compound & case & theory & remark & result \\
\hline
hydroxylated monoclinic ZrO2(-111), with 4.5 bridging OH per nm² & band of the bend of OH bonded to two Zr (the higher in wavenumber of 2 such; 5 modes per cell) at the reacting site before the step O-H* + HfCl4 → O-HfCl3* + HCl, 1.3 nm² cell & GGA-PBEsol & not checked against measurements; rough, from few k-points & sum of the two in-plane components of the infrared intensity per cell 680 km/mol \\
amorphous In-Zn oxide (In:Zn = 1:3) & O atom (bonded to 2 In and 2 Zn; 3.07 Å from the defect) at interstitial H (charge -1; as a hydroxyl; nearest metals Zn at 2.6 Å, In at 2.7 Å, In at 2.8 Å, Zn at 2.9 Å and Zn at 2.9 Å) & LAK on r2SCAN geometries & such values missed their lab check; a learned potential made the glass; it may ionize in a larger cell; metals trap two of the electrons, and in HSE06 such forms are almost never as stable as charge +1; the sign means little, as η is near 1 & nuclear quadrupole coupling constant C_Q of ¹⁷O 1.87 MHz \\
dissociative attachment process e + GeCl$_{3}$ → Cl⁻ + GeCl$_{2}$ in the gas phase & - & ωB97M-V//ωB97X-D3(BJ) & not checked against measurements & reaction threshold energy from thermochemistry at 0 K -1.70 eV \\
Ca/W co-substituted Pca2₁ Hf$_{0.5}$Zr$_{0.5}$O$_{2}$ (Ca on 6.25% of cation sites, W on 6.25% of cation sites) & stress-free, one quasi-random Hf14Zr14Ca2W2O64 cell, lowest unconstrained path found for polarization reversal in 32 formula units & HSE06 on r2SCAN+rVV10 geometries & not checked against measurements & polarisation switching barrier 14.4 meV per formula unit \\
H-Ge(100) surface (2×1, 1 H on each dimer atom) & etch step (*Ge)2(*GeH)GeH + NH3(g) → (*Ge)2GeH(NH2) + *GeH2 (NH3 breaking the Ge-Ge dimer bond), 1.28 nm² cell & r2SCAN+rVV10 & this method missed its lab check on barriers & activation energy E$_{a}$ with respect to the adsorbed reactant state 1.04 eV; E$_{TS}$ (relative to separated reactants) 0.81 eV; reverse activation barrier 0.47 eV; overall forward barrier (maximum energy rise between any two states in reaction order) 1.04 eV \\
initially bare Cu(111), after adsorbing 1.5 Br per nm² & removal of one surface atom as CuBr(g), 0.66 nm² cell & rev-vdW-DF2//r2SCAN+rVV10 & not checked against measurements; an upper bound & energy required for removal at the least strongly held site found, any ligands being taken from the surface 4.03 eV \\
transition state of the gas-phase reaction HfCp2Cl2 + HOSiH2OSiH2OH → Hf(OSiH2OSiH2OH)CpCl2 + CpH & singlet path, step 2 of 2; path: direct proton transfer from the second OH; second reactant: a molecular model of a pair of neighbouring silanols; surface modeled: silica & ωB97X-D3(BJ) & - & Hf-C bond length (bond that breaks during the reaction) 3.50 angstrom; bond order (Mayer) of the Hf–C bond broken on going from reactants to products 0.16; H-O distance (shorter bond that the reaction breaks) 1.23 Å; H-O Mayer bond order (shorter bond that the reaction breaks) 0.41; H-O distance (longer bond that the reaction breaks) 2.64 Å; H-O Mayer bond order (longer bond that the reaction breaks) 0.00 \\
an isolated pair of neutral H and Cs atoms & lowest electronic state found, relative to the separate atoms & scalar-relativistic Hartree-Fock & not checked against measurements & pair interaction energy at an interatomic distance of 0.6 Å 93.35 eV; pair interaction energy at an interatomic distance of 0.7 Å 60.24 eV; pair interaction energy at an interatomic distance of 0.8 Å 39.41 eV; pair interaction energy at an interatomic distance of 0.9 Å 26.28 eV; pair interaction energy at an interatomic distance of 1 Å 17.96 eV; pair interaction energy at an interatomic distance of 1.1 Å 12.65 eV \\
monoclinic HfO2(010) between TiN(001) electrodes with 3.7 more O per nm² & mean line of the regular Ti atoms inside the electrode in a stack & LAK ΔSCF on r2SCAN geometries & one small model of the interface & Ti 2p3/2 core-electron binding energy (CEBE) from the Fermi level, with one-line calibration to experiment 454.84 eV \\
low quartz (SiO$_{2}$) & C$_{O}$–C$_{O}$, charge 0, atom: Si with 3 O at 1.60 to 1.63 Å and 1 C at 1.86 Å, 1.9 Å from the defect & r2SCAN ΔSCF & such values missed their lab check; the frozen core may make Si's shifts 10 to 20% too large & Si 2p core-electron binding energy shift (ΔCEBE) relative to the pristine lattice -0.87 eV; initial-state term of ΔE$_{B}$(Si 2p) (defective minus perfect crystal) -0.46 eV; final-state contribution to the Si 2p core-level shift relative to the perfect crystal -0.41 eV \\
gaseous Sn(OH)(dmamp)⁺ & doublet, cation of: (1-dimethylamino-2-methyl-2-propoxo)(hydroxo)tin & ωB97X-D3(BJ) & - & zero-point vibrational energy 5.865 eV \\
rutile-phase TiO$_{2}$ containing 1 Al and 1 Ta in place of Ti atoms per 8 formula units & lowest arrangement found, (001) film at -2% biaxial strain, space group Cm, the ideal rutile cell's axes a ≤ b & DFT-LDA & not checked against measurements; the cell is polar, so this may be a frozen ferroelectric's response; undoped rutile TiO2 comes out much too soft; includes local shifts around the defects & ionic polarisation (point-charge model, formal valences) 6.1 μC cm⁻² \\